Computed values

PBE+D3(BJ) predicts that BiSb3SeTe5 [Cm] has a formation energy of -0.17 eV/atom.
PBE0 gives monoclinic Zn3S2Se [Cm] a computed widest gap near the Fermi level of 3.559 eV and a computed gap between filled and empty levels of 3.559 eV.
r2SCAN predicts that Sc2Ge2Sb2Te3Se5 [Pm] (remark: doubtful: it includes the strain energy of another functional's geometry) has an energy of mixing from ScGeSbTe4 and ScGeSbSe4 in the R3m structure of -4.183 meV/atom.
r2SCAN+D3(BJ)-ATM predicts that the (100) surface of La3Sc [Imm2] (3.6 Å film) has a density of states within about 0.2 eV of the Fermi level of 2.423 states/eV per atom.